compound, space group, system, functional, change of the net moment by a vacancy [μB]
ZnLa2BaO5, "I4/mcm, No. 140", V_Zn (q = 0), r²SCAN, 2
ordered CdSn0.5Si0.5As2, "I-4, No. 82", V_Cd (q = 0), r²SCAN+rVV10, 0.00
BaCeTiN3, P21/c, neutral N vacancy, r²SCAN, 0.99
Al3Co4Y4Lu, "Cmcm, No. 63", V_Y (q = 0), r²SCAN, 0.22
GaVO4 (gallium vanadate), "Cmcm, No. 63", v_O (q = 0), r²SCAN, 0.00
PdBeSe2, "P4_2/mmc, No. 131", V_Se (q = 0), r²SCAN, 0.19
Ru4CuPb3O14, "R-3m, No. 166", V_O (q = 0), r²SCAN, 0.31
CaB4O7, Pmn21, neutral Ca vacancy, r²SCAN, 1.99
In6Pd5Ni13N4, "P4/mmm, No. 123", V_N (q = 0), r²SCAN, 0.00
Gd2Si2O7 (gadolinium pyrosilicate), "P-1, No. 2", V_Si (q = 0), r²SCAN, 2
SnTi2O6, "P4_2/mnm, No. 136", V_O (q = 0), r²SCAN, 0.00
Cd5I8, "P2/m, No. 10", V_Cd (q = 0), r²SCAN+rVV10, 0.00
V3Al2Na3O12, "Ia-3d, No. 230", v_O (q = 0), r²SCAN+U, 2
Sc2Se2S, "C2/m, No. 12", V_Sc (q = 0), r²SCAN, 0.00
Lu2Zn4HfO4S5, C222, neutral O vacancy, r²SCAN, 0.00
Al12Cd4BaSe9S12, "Fmm2, No. 42", V_Cd (q = 0), r²SCAN, 0.00
NbSiO4, "I4_1/amd, No. 141", V_O (q = 0), r²SCAN, 0.00
Al2CuAgO4, "P-6m2, No. 187", V_O (q = 0), HSE06, 0.00
Sc4SiS2, "Cmcm, No. 63", V_S (q = 0), r²SCAN, 0.70
AuAc2Rb3S4, "P2_1/c, No. 14", V_S (q = 0), r²SCAN, 0.00
ScTi3N4, Cmmm, neutral N vacancy, r²SCAN, 0.00
NbTaC, "Pnma, No. 62", V_C (q = 0), r²SCAN, 0.00
K2TiCl4, Pbam, neutral Ti vacancy, r²SCAN+U, 0.00
TiLuN2, "R-3m, No. 166", V_N (q = 0), r²SCAN, 0.00